{"formula": "BaGeTe3", "sg": "C2/m", "xc": "r2SCAN+rVV10", "elastic stiffness constant C11 [GPa]": 26.9, "elastic stiffness constant C12 [GPa]": 15.8, "elastic stiffness constant C13 [GPa]": 24.1, "elastic stiffness constant C22 [GPa]": 53.3, "elastic stiffness constant C23 [GPa]": 22.3, "elastic stiffness constant C33 [GPa]": 33.5}
{"formula": "TlU3O9", "sg": "Cmmm", "xc": "r2SCAN+U", "U–O nearest-neighbor distance [Å]": 2.03, "Tl–O nearest-neighbor distance [Å]": 3.53}
{"formula": "Y6SiP2S3", "sg": "C2/m", "xc": "r²SCAN", "remark": "metallic, and in good metals electrons carry most of the heat", "K/μ": 1.46, "longitudinal acoustic velocity [km s⁻¹]": 6.15, "v_t [km s⁻¹]": 3.68, "Debye velocity [km s⁻¹]": 4.07, "Debye characteristic temperature [K]": 429, "minimal lattice thermal conductivity (k_min) [W m-1 K-1]": 0.94}
{"formula": "CaNiAl4", "sg": "Cmcm", "xc": "r²SCAN", "3d-projected electron count per Ni site in the occupied bands": 9.0, "occupied Ni 3d band center relative to the Fermi level [eV]": -2.40, "3p-projected electron count per Al site in the occupied bands": 2.3, "occupied Al 3p band center relative to the Fermi level [eV]": -3.15}
{"formula": "KGdMgTe3", "sg": "Cmcm", "xc": "r2SCAN+rVV10", "magnitude of the Gd spin magnetic moment with spin-orbit coupling [μ_B]": 7.00}
{"formula": "Sm7Rh3", "sg": "P63mc", "xc": "r²SCAN", "K_0 [GPa]": 53}
{"formula": "Y3O4Cl", "sg": "Cmcm", "xc": "r²SCAN", "electron DOS effective mass [m_0]": 0.54, "conduction-band effective DOS at 300 K [cm⁻³]": 1e+19, "E_CB2 − E_CB1 [eV]": 0.48, "hole eff. mass [m_0]": 2.2, "hole density-of-states effective mass [m_0]": 2.2, "effective density of states in the valence band at 300 K [cm⁻³]": 8.3e+19}
{"formula": "Zr2GaGe", "sg": "P21/m", "xc": "r²SCAN", "electronic DOS at the Fermi energy [per eV per atom]": 0.38}
{"formula": "Na3Nd2SmTe6", "sg": "C2/m", "xc": "HSE06", "remark": "4f levels left out", "computed minimum direct energy gap [eV]": 2.28, "computed electronic band gap E_g with SOC included [eV]": 1.42, "computed minimum direct band gap with spin-orbit coupling [eV]": 2.15}
{"formula": "Ru2MnAl", "sg": "P4/mmm", "xc": "r²SCAN", "elastic stiffness constant C11 [GPa]": 350, "elastic stiffness constant C12 [GPa]": 148, "elastic stiffness constant C13 [GPa]": 153, "elastic stiffness constant C33 [GPa]": 347, "elastic stiffness constant C44 [GPa]": 162, "elastic stiffness constant C66 [GPa]": 157}
{"formula": "SrGa2Bi", "sg": "P21/m", "xc": "r2SCAN+rVV10", "optical absorption per unit volume of a small spherical particle in water between 400 and 700 nm [μm²/μm³]": 15, "optical absorption per unit volume of a small spherical particle in water between 700 and 1350 nm [μm²/μm³]": 6.5}
{"formula": "AgCoIrO6", "sg": "P-31c", "xc": "HSE06", "largest magnitude of the magnetisation integrated over one Ir-centred atomic sphere [μ_B]": 0.83, "largest magnitude of the magnetisation integrated over one O-centred atomic sphere [μ_B]": 0.33, "largest magnitude of the magnetisation integrated over one Ag-centred atomic sphere [μ_B]": 0.32, "largest magnitude of the magnetisation integrated over one Co-centred atomic sphere [μ_B]": 0.15}